Pb₄SSe₂Te in R3m, no. 160 | r2SCAN+SOC | volume 30.1 Å³/atom
Mg₄TeSe₃ in Pm-3m, no. 221, (111) in-plane biaxial strain of +2% | mBEEF | volume 22.4 Å³/atom
Bi₂NbTa in Pmm2, no. 25 | N12 | volume 22.2 Å³/atom
Ta₂YLaO₈ in P2, no. 3, (001) in-plane biaxial strain of -1.2% | r2SCAN | volume 12.9 Å³/atom